{"compound": "CH3S⁻ binding to [Ga(H2O)6]³⁺ in water (giving [Ga(CH3S)(H2O)5]²⁺ + H2O)", "system": "ligand, in any protonation state: methanethiolate", "method": "ωB97M-V/SMD//B3LYP-D4 with no outer waters", "remark": "this method missed its lab check; the method's mean absolute error on like measurements is 8.1 log units", "decadic logarithm of the complexation constant at 25 °C": 21.6, "standard Gibbs free energy of reaction at 25 °C [kJ mol⁻¹]": -123.5}
{"compound": "aqueous equilibrium [Fe(CN)4(H2O)2]²⁻ + CN⁻ ⇌ [Fe(CN)5(H2O)]³⁻ + H2O", "system": "ligand, in any protonation state: cyanide", "method": "ωB97M-V/SMD//B3LYP-D4 with no outer waters", "remark": "this method missed its lab check; the method's mean absolute error on like measurements is 8.1 log units; a species may have a lower form", "decadic logarithm of the complexation constant at 25 °C": 9.3, "standard Gibbs free energy of reaction at 25 °C [kJ mol⁻¹]": -53.1}
{"compound": "complexation equilibrium [Co(H2O)6]²⁺ + Br⁻ ⇌ [CoBr(H2O)5]⁺ + H2O in water", "method": "r²SCAN-D4/SMD//B3LYP-D4 with 12 explicit outer waters", "remark": "the same calculation in ωB97M-V/SMD missed its lab check; the method's mean absolute error on like measurements is 1.9 log units", "decadic logarithm of the complexation constant at 25 °C": 1.0}
{"compound": "CH2N5⁻ binding to [Fe(H2O)6]³⁺ in water (giving [Fe(CH3N5)(OH)(H2O)4]²⁺ + H2O)", "system": "ligand, in any protonation state: 5-aminotetrazolate", "method": "r²SCAN-D4/SMD//B3LYP-D4 with 12 explicit outer waters", "remark": "the same calculation in ωB97M-V/SMD missed its lab check; the method's mean absolute error on like measurements is 1.9 log units", "decadic logarithm of the complexation constant at 25 °C": 6.8}
{"compound": "ligand substitution reaction [In(C3H4N2)(H2O)5]³⁺ + C3H4N2 → [In(C3H4N2)2(H2O)4]³⁺ + H2O in water", "system": "ligand, in any protonation state: imidazole", "method": "ωB97M-V/SMD//B3LYP-D4 with 12 explicit outer waters", "remark": "this method missed its lab check; the method's mean absolute error on like measurements is 1.8 log units", "decadic logarithm of the complexation constant at 25 °C": 4.1, "standard Gibbs free energy of reaction at 25 °C [kJ mol⁻¹]": -23.5}
{"compound": "the aqueous equilibrium [Al(H2O)6]³⁺ + CHO2⁻ ⇌ [Al(CHO2)(H2O)5]²⁺ + H2O", "system": "ligand, in any protonation state: formate", "method": "r²SCAN-D4/SMD//B3LYP-D4 with 12 explicit outer waters", "remark": "the same calculation in ωB97M-V/SMD missed its lab check; the method's mean absolute error on like measurements is 1.9 log units", "decadic logarithm of the complexation constant at 25 °C": 1.5}
{"compound": "ligand substitution reaction [Ru(H2O)6]³⁺ + CH4N2O → [Ru(CH4N2O)(H2O)5]³⁺ + H2O in water", "system": "ligand, in any protonation state: urea", "method": "PBE0-D3(BJ)/SMD//B3LYP-D4 with 12 explicit outer waters", "remark": "the same calculation in ωB97M-V/SMD missed its lab check; the method's mean absolute error on like measurements is 2.2 log units", "decadic logarithm of the complexation constant at 25 °C": 0.6}
{"compound": "aqueous-phase ligand substitution step [Ni(H2O)6]²⁺ + C2H4N4 ⇄ [Ni(C2H4N4)(H2O)5]²⁺ + H2O", "system": "ligand, in any protonation state: 3-amino-1,2,4-triazole", "method": "PBE0-D3(BJ)/SMD//B3LYP-D4 with no outer waters", "remark": "the same calculation in ωB97M-V/SMD missed its lab check; the method's mean absolute error on like measurements is 8.8 log units", "decadic logarithm of the complexation constant at 25 °C": 4.3}
{"compound": "the aqueous equilibrium [Ni(H2O)6]²⁺ + C2H6O2 ⇌ [Ni(C2H6O2)(H2O)4]²⁺ + 2 H2O", "system": "ligand, in any protonation state: ethylene glycol", "method": "ωB97M-V/SMD//B3LYP-D4 with 12 explicit outer waters", "remark": "this method missed its lab check; the method's mean absolute error on like measurements is 1.8 log units", "decadic logarithm of the complexation constant at 25 °C": 1.7, "standard Gibbs free energy of reaction at 25 °C [kJ mol⁻¹]": -9.8}
{"compound": "complexation equilibrium [TiCl2(H2O)4]²⁺ + Cl⁻ ⇌ [TiCl3(H2O)3]⁺ + H2O in water", "method": "ωB97M-V/C-PCM//B3LYP-D4 with no outer waters", "remark": "the same calculation in ωB97M-V/SMD missed its lab check", "decadic logarithm of the complexation constant at 25 °C": 15.9}
{"compound": "C7H5O2⁻ binding to [In(H2O)6]³⁺ in water (giving [In(C7H5O2)(H2O)5]²⁺ + H2O)", "system": "ligand, in any protonation state: benzoate", "method": "r²SCAN-D4/SMD//B3LYP-D4 with no outer waters", "remark": "the same calculation in ωB97M-V/SMD missed its lab check; the method's mean absolute error on like measurements is 8.8 log units", "decadic logarithm of the complexation constant at 25 °C": 13.1}
{"compound": "reaction [In(H2O)6]³⁺ + Br⁻ ⇌ [InBr(H2O)5]²⁺ + H2O in aqueous solution", "method": "ωB97M-V/SMD//B3LYP-D4 with no outer waters", "remark": "this method missed its lab check; the method's mean absolute error on like measurements is 8.1 log units", "decadic logarithm of the complexation constant at 25 °C": 11.4, "standard Gibbs free energy of reaction at 25 °C [kJ mol⁻¹]": -65.1}
{"compound": "aqueous equilibrium [Cu(H2O)6]²⁺ + C10H12N2O8⁴⁻ ⇌ [Cu(C10H12N2O8)]²⁻ + 6 H2O", "system": "ligand, in any protonation state: ethylenediaminetetraacetate", "method": "ωB97M-V/C-PCM//B3LYP-D4 with no outer waters", "remark": "the same calculation in ωB97M-V/SMD missed its lab check", "decadic logarithm of the complexation constant at 25 °C": 61.5}
{"compound": "C6H5O3⁻ binding to [Al(H2O)6]³⁺ in water to give [Al(C6H5O3)(H2O)4]²⁺ with release of 2 H2O", "system": "ligand, in any protonation state: maltolate", "method": "PBE0-D3(BJ)/SMD//B3LYP-D4 with 12 explicit outer waters", "remark": "the same calculation in ωB97M-V/SMD missed its lab check; the method's mean absolute error on like measurements is 2.2 log units", "decadic logarithm of the complexation constant at 25 °C": 13.4}
{"compound": "complex-formation equilibrium Cu(H2O)4⁺ + C5H7NO4²⁻ = Cu(C5H7NO4)(H2O)⁻ + 3 H2O in aqueous medium", "system": "ligand, in any protonation state: L-glutamate", "method": "DLPNO-CCSD(T)/CBS//B3LYP-D4 plus ωB97M-V/SMD solvation with no outer waters", "remark": "the same calculation in ωB97M-V/SMD missed its lab check; the method's mean absolute error on like measurements is 9.5 log units", "decadic logarithm of the complexation constant at 25 °C": 15.7}
{"compound": "complexation equilibrium [AlF(H2O)5]²⁺ + F⁻ ⇌ [AlF2(H2O)4]⁺ + H2O in water", "method": "DLPNO-CCSD(T)/CBS//B3LYP-D4 plus ωB97M-V/SMD solvation with no outer waters", "remark": "the same calculation in ωB97M-V/SMD missed its lab check; the method's mean absolute error on like measurements is 9.5 log units", "decadic logarithm of the complexation constant at 25 °C": 25.6}
{"compound": "ligand substitution reaction [Ga(H2O)6]³⁺ + CH5N → [Ga(CH5N)(H2O)5]³⁺ + H2O in water", "system": "ligand, in any protonation state: methylamine", "method": "ωB97M-V/SMD//B3LYP-D4 with no outer waters", "remark": "this method missed its lab check; the method's mean absolute error on like measurements is 8.1 log units", "decadic logarithm of the complexation constant at 25 °C": 6.7, "standard Gibbs free energy of reaction at 25 °C [kJ mol⁻¹]": -38.4}
{"compound": "ligand substitution in water (C2O4²⁻ + [La(H2O)9]³⁺ ⇌ [La(C2O4)(H2O)7]⁺ + 2 H2O)", "system": "ligand, in any protonation state: oxalate", "method": "PBE0-D3(BJ)/SMD//B3LYP-D4 with no outer waters", "remark": "the same calculation in ωB97M-V/SMD missed its lab check; the method's mean absolute error on like measurements is 8.8 log units", "decadic logarithm of the complexation constant at 25 °C": 12.2}
{"compound": "reaction of [Fe(H2O)6]²⁺ with C2H2N3⁻ in water to give [Fe(C2H2N3)(H2O)5]⁺ and H2O", "system": "ligand, in any protonation state: 1,2,4-triazole", "method": "PBE0-D3(BJ)/SMD//B3LYP-D4 with 12 explicit outer waters", "remark": "the same calculation in ωB97M-V/SMD missed its lab check; the method's mean absolute error on like measurements is 2.2 log units", "decadic logarithm of the complexation constant at 25 °C": 5.5}
{"compound": "ligand substitution reaction [Al(H2O)6]³⁺ + C2H6O2 → [Al(C2H6O2)(H2O)5]³⁺ + H2O in water", "system": "ligand, in any protonation state: ethylene glycol", "method": "PBE0-D3(BJ)/SMD//B3LYP-D4 with no outer waters", "remark": "the same calculation in ωB97M-V/SMD missed its lab check; the method's mean absolute error on like measurements is 8.8 log units", "decadic logarithm of the complexation constant at 25 °C": 1.4}
{"compound": "ligand substitution reaction [Ga(H2O)6]³⁺ + C2H3N → [Ga(C2H3N)(H2O)5]³⁺ + H2O in water", "system": "ligand, in any protonation state: acetonitrile", "method": "ωB97M-V/C-PCM//B3LYP-D4 with no outer waters", "remark": "the same calculation in ωB97M-V/SMD missed its lab check", "decadic logarithm of the complexation constant at 25 °C": -1.7}
{"compound": "ligand substitution reaction [Ga(NH3)3(H2O)3]³⁺ + NH3 → [Ga(NH3)4(H2O)2]³⁺ + H2O in water", "method": "ωB97M-V/SMD//B3LYP-D4 with 12 explicit outer waters", "remark": "this method missed its lab check; the method's mean absolute error on like measurements is 1.8 log units", "decadic logarithm of the complexation constant at 25 °C": 2.4, "standard Gibbs free energy of reaction at 25 °C [kJ mol⁻¹]": -13.5}
{"compound": "the aqueous equilibrium [Fe(H2O)6]²⁺ + CH2N5⁻ ⇌ [Fe(CH2N5)(H2O)5]⁺ + H2O", "system": "ligand, in any protonation state: 5-aminotetrazolate", "method": "ωB97M-V/C-PCM//B3LYP-D4 with no outer waters", "remark": "the same calculation in ωB97M-V/SMD missed its lab check", "decadic logarithm of the complexation constant at 25 °C": 6.3}
{"compound": "ligand substitution in water (C4H5NO4²⁻ + [Ru(H2O)6]³⁺ ⇌ [Ru(C4H5NO4)(H2O)3]⁺ + 3 H2O)", "system": "ligand, in any protonation state: iminodiacetate", "method": "r²SCAN-D4/SMD//B3LYP-D4 with 12 explicit outer waters", "remark": "the same calculation in ωB97M-V/SMD missed its lab check; the method's mean absolute error on like measurements is 1.9 log units; a structure keeps a stray imaginary mode", "decadic logarithm of the complexation constant at 25 °C": 25.6}
{"compound": "ligand substitution reaction [Fe(H2O)6]³⁺ + NH2OH → [Fe(NH2OH)(H2O)5]³⁺ + H2O in water", "system": "ligand, in any protonation state: hydroxylamine", "method": "PBE0-D3(BJ)/SMD//B3LYP-D4 with no outer waters", "remark": "the same calculation in ωB97M-V/SMD missed its lab check; the method's mean absolute error on like measurements is 8.8 log units", "decadic logarithm of the complexation constant at 25 °C": 9.0}
{"compound": "coordination of the C2F3O2⁻ anion to [Cu(H2O)4]⁺ in water to yield neutral [Cu(C2F3O2)(H2O)3] and release one H2O", "system": "ligand, in any protonation state: trifluoroacetate", "method": "r²SCAN-D4/SMD//B3LYP-D4 with 12 explicit outer waters", "remark": "the same calculation in ωB97M-V/SMD missed its lab check; the method's mean absolute error on like measurements is 1.9 log units", "decadic logarithm of the complexation constant at 25 °C": 0.6}
{"compound": "coordination of the HO2⁻ anion to [Cr(HO2)2(H2O)4]⁺ in water to yield neutral [Cr(HO2)3(H2O)3] and release one H2O", "system": "ligand, in any protonation state: peroxide", "method": "PBE0-D3(BJ)/SMD//B3LYP-D4 with 12 explicit outer waters", "remark": "the same calculation in ωB97M-V/SMD missed its lab check; the method's mean absolute error on like measurements is 2.2 log units", "decadic logarithm of the complexation constant at 25 °C": 3.8}
{"compound": "the aqueous equilibrium [Fe(H2O)6]²⁺ + C3H3N2⁻ ⇌ [Fe(C3H4N2)(OH)(H2O)4]⁺ + H2O", "system": "ligand, in any protonation state: pyrazole", "method": "ωB97M-V/SMD//B3LYP-D4 with 12 explicit outer waters", "remark": "this method missed its lab check; the method's mean absolute error on like measurements is 1.8 log units", "decadic logarithm of the complexation constant at 25 °C": 10.0, "standard Gibbs free energy of reaction at 25 °C [kJ mol⁻¹]": -57.0}
{"compound": "the aqueous equilibrium [Sn(H2O)5]²⁺ + C3H3N2⁻ ⇌ [Sn(C3H4N2)(OH)(H2O)]⁺ + 3 H2O", "system": "ligand, in any protonation state: imidazole", "method": "ωB97M-V/SMD//B3LYP-D4 with no outer waters", "remark": "this method missed its lab check; the method's mean absolute error on like measurements is 8.1 log units", "decadic logarithm of the complexation constant at 25 °C": 23.0, "standard Gibbs free energy of reaction at 25 °C [kJ mol⁻¹]": -131.0}
{"compound": "conversion of [Cu(H2O)6]²⁺ to [CuBr(H2O)4]⁺ in water by uptake of one Br⁻ ion and loss of 2 H2O", "method": "PBE0-D3(BJ)/SMD//B3LYP-D4 with no outer waters", "remark": "the same calculation in ωB97M-V/SMD missed its lab check; the method's mean absolute error on like measurements is 8.8 log units", "decadic logarithm of the complexation constant at 25 °C": 10.5}
{"compound": "the aqueous equilibrium [Ga(H2O)6]³⁺ + S2O3²⁻ ⇌ [Ga(S2O3)(H2O)5]⁺ + H2O", "system": "ligand, in any protonation state: thiosulfate", "method": "DLPNO-CCSD(T)/CBS//B3LYP-D4 plus ωB97M-V/SMD solvation with no outer waters", "remark": "the same calculation in ωB97M-V/SMD missed its lab check; the method's mean absolute error on like measurements is 9.5 log units", "decadic logarithm of the complexation constant at 25 °C": 18.1}
{"compound": "C6H12NO4⁻ binding to [In(H2O)6]³⁺ in water to give [In(C6H12NO4)(H2O)3]²⁺ with release of 3 H2O", "system": "ligand, in any protonation state: bicinate", "method": "ωB97M-V/C-PCM//B3LYP-D4 with no outer waters", "remark": "the same calculation in ωB97M-V/SMD missed its lab check", "decadic logarithm of the complexation constant at 25 °C": 29.9}